Computed values

r²SCAN+U+rVV10 predicts that triclinic La₂CuO₂(O₂)₂ [P1̄] has a maximum atomic magnetic moment μ_max of 0.59 μ_B, a net magnetization of 0.00 T and an energy of the lowest non-ferromagnetic order relative to the ferromagnetic state of -164 meV per magnetic atom.